First-principles data

Calculations on Ca2Ti2SnO8 (space group C2/m) (ε_[001] = +1.5%, uniaxial) with r2SCAN yield a hole effective mass (harmonic mean over directions) of 2.583 mₑ, a total energy per atom referenced to zero strain of 1.768 meV/atom and a uniaxial stress (tension positive) of 2.950 GPa.
Calculations on Ga3Se3S (space group R-3m) with SCAN yield a D(E) averaged from about 0.4 eV below to about 0.4 eV above E_F of 0.264 states/eV per atom.
With PBEsol+DMFT, we obtain for SrV2O5 (space group Pmmn) a maximum dynamically screened moment of a d shell in the paramagnetic state of 0.987 μB and a maximum instantaneous local moment of a d shell of 1.577 μB.
Calculations on CaCu2O2 (space group I4_1/amd) with MACE-MPA-0 (machine-learned potential) yield an E_f of -1.51 eV/atom.
With PET-OMat-S (machine-learned potential), we obtain for Fe9Al3O2 (space group P-3m1) a second-order elastic constant C44 of 21.31 GPa, a Poisson's ratio ν_H in the Hill approximation of 0.354, a polycrystalline longitudinal sound velocity of 4.211 km/s, an isotropic aggregate V_S of 1.999 km/s and a θ_D from elastic constants of 274.4 K.
With r2SCAN, we obtain for YCu2Sb (space group P6_3/mmc) a ρ_calc of 7.484 g cm⁻³, a mean nearest-neighbor separation of 2.674 angstrom, a cell parameter a of 4.405 angstrom, a c-axis lattice parameter of 8.921 angstrom and an average Cu-site bond length (11 nearest neighbors) of 2.904 angstrom.
With r2SCAN, we obtain for TiMo2NiSi4 (space group Pm) (remark: doubtful: it relaxed to a cell whose proportions differ from the given one's by over 8%) an E_f of -0.34 eV/atom.
With HSE06, we obtain for Ag2ZnGeSe2Te2 (space group C2) (lattice parameters set to Ag2ZnSiSe2Te2 values) a calculated minimum vertical band gap of 0.646 eV.
Calculations on MgTi4N5 (space group Immm) with r2SCAN yield a D(E) averaged from about 0.2 eV below to about 0.2 eV above E_F of 0.314 states/eV per atom, an isotropic shear modulus μ (Hill approximation) of 202.0 GPa, an aggregate Young's modulus Y (VRH) of 484.4 GPa, a Poisson's ratio ν_H in the Hill approximation of 0.199, a polycrystalline longitudinal sound velocity of 10.38 km/s and an isotropic aggregate V_S of 6.366 km/s.
Calculations on Co2WGe3 (space group P-4m2) with SCAN+rVV10 yield a D(E) averaged from about 0.2 eV below to about 0.2 eV above E_F of 0.181 states/eV per atom.
Calculations on HfNb3Si2Ge2 (space group Pm) ([001], [010] shear strain component = +1.2%) with r2SCAN yield a D(E) averaged from about 0.2 eV below to about 0.2 eV above E_F of 0.523 states/eV per atom, a total energy per atom referenced to zero strain of 0.903 meV/atom and a shear stress component of 1.482 GPa.
With PBEsol, we obtain for Cd6S2Se3Te (space group Cm) a mean atomic volume of 28.0 Å³/atom.